Simulation summary

Crystal & Symmetry & System & Method & Remark & Result & measured \\
\hline
SnGe2SiO8 & Immm, orthorhombic & - & DFT-r2SCAN & - & orientationally averaged effective hole mass (harmonic average) 1.374 m_0; energy relative to the ordered Cmmm structure 10.57 meV atom⁻¹ & - \\
nitratine (NaNO3) & R-3c & -0.75% biaxial strain in the (11-20) plane & DFT (LDA) & doubtful & orientationally averaged effective hole mass (harmonic average) 6.559 m_0 & - \\
Ga2SeS & P-6m2, hexagonal & - & r²SCAN+D3(BJ) & - & orientationally averaged effective hole mass (harmonic average) 0.344 m_0 & - \\
Na7LiB4O10 & P1, triclinic & - & DFT-PBE & doubtful & orientationally averaged effective hole mass (harmonic average) 6.712 m_0 & - \\
Rb4Ca3CdCl12 & Im-3m & +1.5% uniaxial strain along [001], other dimensions held & DFT-PBEsol & doubtful & orientationally averaged effective hole mass (harmonic average) 1.558 m_0 & - \\
LiAlHf2O6 & Pmm2, orthorhombic & - & DFT-PBEsol & doubtful: two programs disagree under PBEsol & orientationally averaged effective hole mass (harmonic average) 1.807 m_0 & - \\
cubic gallium monophosphide & - & +2% strain along [110], no Poisson relaxation & DFT (LDA) & - & orientationally averaged effective hole mass (harmonic average) 0.203 m_0; strain energy per atom 4.065 meV atom⁻¹; uniaxial stress (+ tensile, − compressive) 3.213 GPa & unstrained GaP (cubic, F-43m): hole mass 0.6 m_e \\
orthorhombic barium difluoride & - & - & DFT-PBEsol & - & orientationally averaged effective hole mass (harmonic average) 2.146 m_0 & - \\
In3AlP4 & P-43m & -2.4% biaxial strain in the (001) plane & DFT-r2SCAN & - & orientationally averaged effective hole mass (harmonic average) 0.272 m_0; strain energy per atom 9.477 meV atom⁻¹; direction-averaged in-plane stress σ_ip (positive for tension) -2.667 GPa & - \\
forsterite (Mg2SiO4) & Pnma & +0.8% uniaxial strain along [100] & DFT-r2SCAN & - & orientationally averaged effective hole mass (harmonic average) 2.183 m_0; strain energy per atom 0.293 meV atom⁻¹; uniaxial stress (+ tensile, − compressive) 1.425 GPa & - \\
HfTi2SiO8 & Pm & -1.5% uniaxial strain along [010] & DFT-r2SCAN & - & orientationally averaged effective hole mass (harmonic average) 1.935 m_0; strain energy per atom 2.934 meV atom⁻¹; uniaxial stress (+ tensile, − compressive) -6.176 GPa & - \\
Ga4Se3S & P-6m2, hexagonal & - & DFT (LDA) & - & orientationally averaged effective hole mass (harmonic average) 0.204 m_0 & - \\